## Y2AgGa3 [P63/mmc]
DFT (r2SCAN) results
width of hyperbolic range: 0.00 eV
mean interband ε2 from 800 to 2500 nm: 34

## Ba1 Ge1 Mg1 [P2_13]
hybrid DFT (HSE06) results
calculated least direct gap: 1.35 eV
calculated band gap with spin-orbit coupling: 0.82 eV

## Ca7 Co1 N6 [Pbcn]
DFT (r2SCAN) results
energy above hull: 74 meV/atom
cohesive energy: 4.26 eV/atom
density: 3.26 g/cm³

## BaRhF5 [C2/c]
r2SCAN shifted to the HSE06 gap results
refractive index at 589 nm (along b): 1.57
refractive index at 589 nm (perpendicular to the bc plane): 1.59
refractive index at 589 nm (along c): 1.73

## As2 Ca1 Cu1 Sr1 [Cmc2_1]
DFT (r2SCAN) results
width of hyperbolic range: 0.14 eV
mean interband ε2 from 800 to 2500 nm: 9.5

## Ba1 Se4 Sn2 Sr1 [P2/m]
r2SCAN+rVV10 results
nearest neighbours (Sn–Se): 3.03 Å
nearest neighbours (Sr–Se): 3.14 Å
nearest neighbours (Ba–Se): 3.21 Å

## Ca2 Ge3 Pd1 Zn4 [P-4m2]
DFT (r2SCAN) results
mean interband ε2 from 800 to 2500 nm: 20

## Gd3ONS2 [C2/m]
r2SCAN shifted to the HSE06 gap results
refractive index at 589 nm (at 22° from c): 2.46
refractive index at 589 nm (at 31° from a): 2.47
refractive index at 589 nm (along b): 2.50

## SO3 [P21/c]
r2SCAN+rVV10 results
mean Bader basin volume (S): 4.2 Å³
mean Bader basin volume (O): 15.5 Å³

## C10H8N2O8 [P2_1/c]
r2SCAN+rVV10 results
electron density of states mass: 1.9 m_e
effective density of conduction states at 300 K: 6.8e+19 per cm³
distance to the next conduction band: 0.09 eV
hole mass: 8.1 m_e
hole density of states mass: 10 m_e
effective density of valence states at 300 K: 8.3e+20 per cm³

## Dy3 Ni6 Si2 [Im-3m]
DFT (r2SCAN) results
plasma frequency: 1.34 eV
rms Fermi velocity: 2.19 ×10⁵ m/s
resistivity times mean free path: 65.2 ×10⁻¹⁶ Ω m²

## Fe2 P1 Sn1 [Pmmn]
DFT (r2SCAN) results
remark: metallic, and in good metals electrons carry most of the heat
bulk over shear modulus: 1.35
longitudinal sound speed: 5.01 km/s
transverse sound speed: 3.06 km/s
mean sound speed: 3.38 km/s
Debye temperature: 408 K
minimum lattice thermal conductivity: 1.0 W/(m K)